[DFT (PBEsol)] Pt2Cu5Ge (Pbam), neutral Ge vacancy, 32-atom cell, from the pure elements (remark: doubtful): formation enthalpy = 1.40 eV
[HSE12s+SOC] Ta3MoSi2 (Fmm2), (110) surface, 4.3 Å film: vacuum work function = 4.03 eV
[vdW-DF3-opt2] SnGe11 (P-4m2, #115) (remark: doubtful: the k-points may have missed a band edge, or a crossing of bands): calculated electronic gap between occupied and empty levels = 0.057 eV
[HSE06 hybrid DFT] Pd5Sn, (110) surface slab, about 9 Å thick ({111} on the underlying cubic axes), with Ni for the outermost Pd (remark: doubtful): vacuum work function = 4.32 eV
[r2SCAN meta-GGA] Sc4Co3Ga (P4/mmm, #123), neutral missing cobalt atom (VCo) (site 1 of 2), 32-atom cell, from the pure elements (remark: doubtful): formation enthalpy = 1.42 eV
[DFT-LDA] IrPtSi (F-43m, #216), (110) slab, 11.9 Å film (remark: doubtful: it includes the strain energy of another functional's geometry): specific surface energy = 2.45 J m-2
[PBEsol+DMFT] TiNi2Cu (Pmmn, #59): maximum long-time d-shell magnetic moment in the paramagnetic phase = 0.089 μ_B, largest instantaneous d-electron local moment = 1.631 μ_B, m*/m_band = 1.243
[r2SCAN meta-GGA] La2NBi (P4/nmm, #129), (100) slab, 9.5 Å film: average nearest-neighbor distance = 2.530 Å, z_max − z_min of the slab's atomic positions = 7.492 Å, smallest interatomic separation = 2.196 Å
[HSE06 hybrid DFT] Rh, (0001) film, about 13 Å thick: DOS within ~0.2 eV of EF = 0.967 states/eV per atom
[DFT (PBEsol)] MnZnGa2 (P4/mmm, #123), rhenium replacing manganese (ReMn), 1 in 8: lattice parameter along the a axis = 3.862 Å, c = 3.734 Å, mean distance between the dopant and its 12 nearest neighbours = 2.722 Å, atomic volume change ΔΩ/Ω0 = 0.345 %
[r²SCAN+rVV10] PbBrI (Pnma, #62), (010) slab, 11.2 Å film (remark: doubtful: it includes the strain energy of another functional's geometry): specific surface energy = 0.34 J m-2
[DFT (PBEsol)] SnSi3 (P1, #1): median photon energy hν for optical transitions = 2.270 eV, alloy formation energy referenced to the P43212 phases of silicon and tin = 90.30 meV per atom
[r2SCAN meta-GGA] monoclinic Pt3Si, nickel replacing platinum (NiPt) (site 1 of 3), 1 in 24: lattice parameter along the a axis = 7.704 Å, unit-cell edge length b = 7.811 Å, c = 5.373 Å, mean distance between the dopant and its 2 nearest neighbours = 2.357 Å, atomic volume change ΔΩ/Ω0 = -1.141 %
[r²SCAN+D3(BJ)+SOC] Zn6S2SeTe3 (Cm, #8), neutral interstitial sulfur (S_i), 36-atom cell: calculated maximum bandgap in the neighbourhood of the Fermi energy = 1.230 eV, calculated electronic gap between occupied and empty levels = 1.230 eV
[HSE06 hybrid DFT] TaCrGe (P-62m, #189), (10-10) slab, 5.8 Å film (remark: doubtful: it includes the strain energy of another functional's geometry): specific surface energy = 1.79 J m-2
[optB88-vdW] LiIn2BiS2 (I-4m2, #119): DOS within ~0.4 eV of EF = 0.151 states/eV per atom